{"formula": "β-ReCl4", "xc": "r2SCAN+rVV10 and HSE06", "highest polar longitudinal frequency [cm-1]": 395}